reactant-side complex (gas-phase ligand exchange, ZrH₃Cl + SiH₄ → ZrH₄ + SiH₃Cl), spin singlet; ωB97X-D3(BJ); r_Zr–Cl (bond cleaved in the reaction) 2.34 Å; Zr-Cl Mayer bond order (bond broken by the reaction) 1.06; r_Si–H (bond cleaved in the reaction) 1.50 Å; Si-H Mayer bond order (bond broken by the reaction) 0.76; Zr-H bond distance (bond that forms during the reaction) 2.21 Å; Mayer bond index of the Zr-H bond that the reaction creates 0.18
pre-reactive complex for the protonolysis reaction ZrCl₃F + HF → ZrCl₂F₂ + HCl in the gas phase, spin singlet; ωB97X-D3(BJ); r_Zr–Cl (bond cleaved in the reaction) 2.38 Å; Zr-Cl Mayer bond order (bond broken by the reaction) 0.93; r_H–F (bond cleaved in the reaction) 0.94 Å; H-F Mayer bond order (bond broken by the reaction) 0.89; Zr-F bond distance (bond that forms during the reaction) 2.48 Å; Mayer bond index of the Zr-F bond that the reaction creates 0.20
gas-phase reaction Zr(NH₂)Cl₃ + NH₃ → Zr(NH₂)₂Cl₂ + HCl; ωB97X-D3(BJ); length of the first reactant's zirconium–chlorine bond undergoing reaction 2.34 Å; Zr–Cl Mayer bond order in the first reactant (reacting bond) 1.06; Hirshfeld charge of Zr in the first reactant 0.68 e; second reactant's reacting H–N bond length 1.01 Å; Mayer bond order in reactant 2 of the H–N bond involved in the reaction 1.00
gas-phase reaction Zr(OH)₂Cl₂ + H₂O → Zr(OH)₃Cl + HCl; ωB97X-D3(BJ); length of the first reactant's zirconium–chlorine bond undergoing reaction 2.36 Å; Zr–Cl Mayer bond order in the first reactant (reacting bond) 1.00; Hirshfeld charge of Zr in the first reactant 0.77 e; second reactant's reacting H–O bond length 0.96 Å; Mayer bond order in reactant 2 of the H–O bond involved in the reaction 1.00